Calculated properties

Within r2SCAN+rVV10, the Na(110)–BeAl₂O₄(100) (olivine structure) interface (remark: this method failed a lab check: a work of adhesion's change between two substrates) is found to have an ideal work of separation (W_sep) of 1.35 J/m2, a metal–substrate work of adhesion Wa (not exceeding 2σ_metal) of 0.526 J/m2 and a Young's contact angle of 0 °.
trigonal CaZn₂As₂(101̄1) on an orthorhombic KCuO₂(110) substrate was studied in r2SCAN+rVV10, where its separation work equals 0.477 J/m2, its closest atomic contact across the interface equals 2.04 angstrom and its interface dipole equals 1.50 eV.
Within r2SCAN+rVV10, tetragonal TiAl₃(101) on a monoclinic Ir₄Si₅(100) substrate is found to have a separation work of 3.99 J/m2, a closest atomic contact across the interface of 2.39 angstrom and a contact potential difference V_CPD of -0.190 eV.
cubic PbSe(110) on a γ-Sr₂GeSe₄(010) substrate, lattice match 2 was studied in r2SCAN+rVV10, where its separation work equals 0.656 J/m2, its closest atomic contact across the interface equals 2.89 angstrom and its interface dipole equals 0.270 eV.
Within r2SCAN+rVV10, tetragonal TeO₂(100) on a cubic Ar(100) substrate is found to have a separation work of 0.107 J/m2, a closest atomic contact across the interface of 3.32 angstrom and an interface dipole of -0.0424 eV.
trigonal HfSe₂(0001) on a cubic ZrO₂(111) substrate was studied in r2SCAN+rVV10, where its separation work equals 0.448 J/m2, its closest atomic contact across the interface equals 3.33 angstrom and its interface dipole equals -0.601 eV.
Within r2SCAN+rVV10, monoclinic NbAs₂(101̄) on a hexagonal BaAgP(101̄0) substrate (remark: this method failed a lab check: work of separation) is found to have a separation work of 0.985 J/m2.
fcc Cu(111) on a cubic TiN(100) substrate was studied in r2SCAN+rVV10, where its separation work equals 1.80 J/m2, its closest atomic contact across the interface equals 2.15 angstrom and its contact potential difference V_CPD equals 2.15 eV.
Within r2SCAN+rVV10, Pnma LaBO3(100) on I4/m Ga2Te5(101) is found to have a separation work of 0.629 J/m2, a closest atomic contact across the interface of 1.87 angstrom and an interface dipole of -1.36 eV.
Pnma NiSi(001) on P63/mmc Ru(10-11) was studied in r2SCAN+rVV10, where its separation work equals 4.47 J/m2, its closest atomic contact across the interface equals 2.27 angstrom and its contact potential difference V_CPD equals -0.430 eV.
Within r2SCAN+rVV10, Pm-3m KMgF3(110) on Fd-3m Si(110), fit 4 is found to have a separation work of 0.979 J/m2, a closest atomic contact across the interface of 1.82 angstrom and an interface dipole of -1.49 eV.
Within r2SCAN+rVV10, P-4m2 InGaAs2(100) [zincblende (110)] on P21/c Pb2O3(10-1), fit 2 is found to have a separation work of 1.58 J/m2, a closest atomic contact across the interface of 1.81 angstrom and an interface dipole of 0.126 eV.